Simulation summary

Zr3RuZn2 (P-3m1), substitutional nickel impurity at the zinc site, 1 out of 12; DFT-HSE06; calculated E_LUMO − E_HOMO 0.000 eV